transition-state theory on ωB97M-V//r2SCAN+rVV10 gives the reaction H* + H* → H2(g) (recombinative desorption) at the two atoms of one dimer (Si-H and Ge-H) on H-covered Si0.75Ge0.25(001) 2×1 surface, epitaxially strained by −1.0% to match Si (2.36 nm² supercell) (remark: r2SCAN+rVV10 missed its lab check on barriers; a higher saddle may lie on the way; one random arrangement of the alloy; other bonds change too; the surface rearranged as it relaxed) a base-10 logarithm of the barrier-crossing rate constant in s⁻¹ at 400 °C of -5.0, a base-10 logarithm of the barrier-crossing rate constant in s⁻¹ at 600 °C of -0.7, a base-10 logarithm of the barrier-crossing rate constant in s⁻¹ at 800 °C of 1.9 and a base-10 logarithm of the barrier-crossing rate constant in s⁻¹ at 1000 °C of 3.8.
one-shot HSE06 on r2SCAN+rVV10 orbitals and geometries gives a free-standing (110) film of 8 cation layers cut from monoclinic (P21/c) Hf0.5Zr0.5O2 (Hf and Zr in alternate planes, 2×1 cell, bare) (remark: not checked against measurements) a surface energy (mean of both faces) of 1.44 J m⁻², an E_rel (reference: bulk monoclinic P21/c) of 429.9 meV per cation and a total energy of the corresponding bulk phase relative to the bulk m-phase (P21/c) of 0.1 meV per cation.
ωB97M(2)//PBE0-D3(BJ) predicts that the gas-phase reaction SiF3(acac) → SiF3 + acac (acac: acetylacetonato) (remark: not checked against measurements) has a bond dissociation enthalpy at 298 K of 462.7 kJ/mol.
LAK on r2SCAN geometries gives an O vacancy (charge +1; the missing O was bonded to 1 In, 1 Ga and 2 Zn; nearest metals Ga at 1.6 Å, Zn at 1.9 Å, Zn at 2.3 Å, In at 2.7 Å and Ga at 3.5 Å) in a-InGaZnO (In:Ga:Zn = 1:3:2) (remark: not checked against measurements; a learned potential made the glass; this form is never the stable one in HSE06) a standard deviation σ of the entire In, Ga and H hyperfine pattern in ESR of 114.5 mT, a standard deviation of the full EPR spectrum due to In, Ga and H hyperfine splittings excluding the largest-contributing nucleus of 6.4 mT and a PR_spin (fraction of cell, ≈170 atoms) of 0.032.